Calculated properties

1. Cu_i in amorphous La₂Si₂O₇, for q = +2, averaged over cells with only the lowest-energy site of each counted: r2SCAN (remark: this method missed its lab check; a learned potential made the glass) distance between Cu and the closest atom 1.87 Å
2. BH₃ adsorbed on the α-cristobalite SiO₂ (101) surface with 2.4 OSiMe3 nm⁻² and 2.4 OH nm⁻², molecular adsorption, coverage 0.61 nm⁻²: r2SCAN+rVV10 (remark: not checked against measurements; distant slab atoms move, so it may depend on the cell's size; one of several forms of this termination; at best metastable, as a reacted form is lower in r2SCAN+rVV10) ΔE_ads relative to ½ B₂H₆(g) 0.26 eV
3. c-CH₂CH₂CH₂CH₂CHCH/Ir(211): detailed balance with unit sticking on rev-vdW-DF2 (remark: this method missed its lab check on binding energies) log10 k_des (s⁻¹) at 200 °C -4.7, log10 k_des (s⁻¹) at 300 °C -0.9, log10 k_des (s⁻¹) at 400 °C 1.8
4. gas-phase reaction MoO2Br2 + Si(NH2)(OSiH3)3 → MoO2(NH2)Br + SiBr(OSiH3)3, second reactant: a molecular model of an amino group on oxide; surface modeled: silicon oxynitride: PBE0-D3(BJ)//ωB97X-D3(BJ) (remark: not checked against measurements; another of the model's groups binds in the highest saddle, which may lie too low) ΔH‡(298 K) relative to separated reactants on the singlet surface 18.1 kJ/mol
5. otherwise bare Si(001)-(2×1), reaction SiH2Cl* → SiH2* + Cl* (decomposition of an adsorbed fragment; the group's Cl moves to a surface Si atom that is two bonds from its site, and its Si atom bonds to a surface Si atom that is bonded to its site) at neighbouring atoms of two dimers in one row (Si-SiH2Cl and Si-Cl), 2.36 nm² supercell: RPBE//r2SCAN+rVV10 (remark: not checked against measurements; its electronic state is in doubt) ΔrE -0.56 eV
6. W_3 on single-layer MoS₂, no reaction with the surface: r2SCAN+rVV10 (remark: this method missed its lab check; rests on an intact structure that is metastable against reacting with the surface) energy of the heaped or upright form less the flat-lying form 0.14 eV
7. gaseous InMe(NHMe)⁻, singlet, anion of: methyl(methylamido)indium: ωB97X-D3(BJ) Hirshfeld charge on In -0.12 e, net Hirshfeld charge on the Me ligand -0.42 e, Hirshfeld charge on the methylamido ligand -0.46 e
8. an isolated pair of neutral Zn and Sb atoms, lowest electronic state found, relative to the separate atoms: scalar-relativistic PBE0 (remark: not checked against measurements) pair potential V(r) at r = 1.3 Å 42.98 eV, pair potential V(r) at r = 1.4 Å 27.98 eV, pair potential V(r) at r = 1.5 Å 18.29 eV, pair potential V(r) at r = 1.6 Å 11.92 eV, pair potential V(r) at r = 1.8 Å 4.847 eV, pair potential V(r) at r = 2 Å 1.745 eV
9. B and Lu co-doped wurtzite AlN (4.17% and 4.17% of cation sites, respectively), fully relaxed, single Al₄₄B₂Lu₂N₄₈ SQS: r2SCAN+rVV10 static dielectric constant in the c-plane, strain-clamped 8.32, ε33^S (static) 9.58
10. periclase (MgO), complex of H at an interstitial site and a B dopant on a Mg site, most stable geometry for each charge state: DD-r2SCAN (remark: not checked against measurements) relaxation volume ΔV_rel of the +2 charge state, Fermi energy at the valence band edge 6.4 Å³, relaxation volume in charge state +2 with the Fermi level at the conduction band minimum 27.1 Å³, min. slope of formation energy vs. (001) biaxial tensile strain across orientational variants of the defect, q = +2, EF = VBM -125 meV/%, maximum dE_f/dε over defect orientations for biaxial tensile strain in the (001) plane, q = +2, EF at the VBM -89 meV/%, dE_f/dε for uniaxial stress ∥ [110] (ε > 0 in tension, q = +2, EF = E_VBM, min. over orientations) -86 meV/%, max. dE_f/dε over orientations (uniaxial stress ∥ [110], tensile ε > 0, q = +2, EF = E_VBM) 3 meV/%
11. gas-phase dissociative ionization e⁻ + PbMe2 → PbMe + CH3⁺ + 2 e⁻: CCSD(T)//ωB97X-D3(BJ) (remark: not checked against measurements) thermochemical threshold at 0 K 11.69 eV
12. a-In–Ga–Zn–O with cation ratio In:Ga:Zn = 2:1:2, O atom (bonded to 4 In; 3.62 Å from the defect) at an O vacancy (charge +2; the missing O was bonded to 2 In, 1 Ga and 1 Zn; nearest metals Zn at 2.0 Å, Ga at 2.4 Å, In at 2.4 Å, In at 2.4 Å and Zn at 3.2 Å): HSE06 on r2SCAN geometries (remark: such values missed their lab check; a learned potential made the glass; includes a lasting rearrangement of the glass) ¹⁷O QCC (C_Q) -0.73 MHz
13. 4H-SiC (space group No. 186), complex of O at an interstitial site and F at an interstitial site, 4H polytype, charge +1, on the C site with 4 Si at 1.88 to 1.90 Å, atom: C with 1 O at 1.40 Å, 1 F at 1.46 Å and 2 Si at 1.87 Å, 1.4 Å from the defect: r2SCAN ground-state partial charge on carbon from Bader analysis -0.26 e, change in C Bader charge relative to the perfect crystal 2.47 e
14. (Y, Ta) co-doped monoclinic Hf₀.₅Zr₀.₅O₂ (P21/c) with 12.5% Y and 12.5% Ta on the cation sites, fully relaxed, single Hf₁₂Zr₁₂Y₄Ta₄O₆₄ SQS: r2SCAN+rVV10 (remark: not checked against measurements) average high-frequency dielectric constant ε∞ 4.76
15. the reaction TiBr4* → TiBr3* + Br* on Al-terminated Al3Ti(110): harmonic transition-state theory on rev-vdW-DF2 (remark: this method missed its lab check on barriers; no saddle was found on the path) log10 of the probability of reaction per surface impingement from the gas at 300 °C 0.0
16. amorphous Ga-Zn oxide (Ga:Zn = 5:1), Ga atom (bonded to 5 O at 1.84 to 2.22 Å), defect-free, quenched sample 1: HSE06 on r2SCAN geometries (remark: such values missed their lab check; a learned potential made the glass) ⁷¹Ga quadrupole coupling constant (C_Q) 26.4 MHz
17. gaseous CHFCl, name: chlorofluoromethyl radical: PBE0-D3(BJ)//ωB97X-D3(BJ) IE_ad 8.50 eV
18. a-In–Ga–Zn–O with cation ratio In:Ga:Zn = 1:3:6, Zn atom (bonded to 4 O; 3.88 Å from the defect) at interstitial H (charge -1; as H on metal; nearest metals Ga at 1.6 Å, Zn at 1.9 Å, Zn at 2.6 Å, Ga at 2.7 Å and Ga at 3.1 Å): HSE06 on r2SCAN geometries (remark: such values missed their lab check; a learned potential made the glass; usually not the lowest form at this charge) nuclear quadrupole coupling constant C_Q of ⁶⁷Zn 20.9 MHz
19. Ge3 Y1 (space group No. 63), r2SCAN-relaxed structure, c < a < b: r2SCAN with spin–orbit coupling resistivity–mean free path product for transport along a, constant-λ approximation 12.8 ×10⁻¹⁶ Ω m², ρλ along the b axis at constant λ 41.8 ×10⁻¹⁶ Ω m², resistivity–mean free path product for transport along c, constant-λ approximation 12.2 ×10⁻¹⁶ Ω m², constant-mean-free-path ρλ (harmonic mean over the three principal axes) 16.3 ×10⁻¹⁶ Ω m²
20. gaseous ScBr⁺, doublet, cation of: scandium monobromide: ωB97X-D3(BJ) Sc–Br interatomic distance 2.367 Å
21. 2-atom Zn nucleus on a Ru(0001) substrate, most stable isomer lying flat on the surface: r2SCAN+rVV10 (remark: the program warned about an electronic state) minimum Zn–Zn distance within the cluster 2.73 Å, distance to the nearest surface Ru atom 2.52 Å, Q_Bader of the cluster 0.38 e, net Hirshfeld spin moment of the cluster 0.0 μB, adhesion energy from a single-point free-cluster reference at the supported geometry (positive if bound) 4.10 eV
22. AlHCl* → AlCl* + H* on Al/Co-terminated CoAl(110): RPBE//rev-vdW-DF2 activation energy from the adsorbed reactant 0.02 eV
23. amorphous HfO2 with 6.7 OH per nm², HfCl4 adsorbed on a full inhibitor layer of bis(dimethylamino)dimethylsilane (bound by SiMe2(NMe2)2 + H* → SiC4H12N* + C2H7N; 1.7 per nm²), less one molecule per cell,, 1.19 nm² cell: ωB97M-V//r2SCAN+rVV10 (remark: not checked against measurements; one patch of a glass that a learned potential made) ΔE_ads for the molecularly adsorbed state (negative = stable) -2.23 eV
24. Rh(111) with a terrace F density of 1.0 per nm², etch step *RhF + *F → RhF2(g) (the Rh is an adatom, and takes F from the terrace), 0.99 nm² supercell: transition-state theory on rev-vdW-DF2//r2SCAN+rVV10 (remark: not checked against measurements; a higher saddle may lie on the way; its electronic state is in doubt; r2SCAN+rVV10's magnetism here may be an artefact; the products lie above the transition state) log10 of the rate coefficient for barrier crossing in s⁻¹ at 25 °C 10.2, log10 of the rate coefficient for barrier crossing in s⁻¹ at 250 °C 11.2, log10 of the rate coefficient for barrier crossing in s⁻¹ at 600 °C 11.8